We ran mBEEF on IrPd2Ge4 (P-1, no. 2) and found that its density of states within about 0.2 eV of the Fermi level is 0.308 states/eV per atom.

We ran DFT-LDA on VCu3 (Fm-3m, no. 225) and found that its density of states within about 0.2 eV of the Fermi level is 0.525 states/eV per atom and its mean Fermi velocity is 2.823 10⁵ m/s.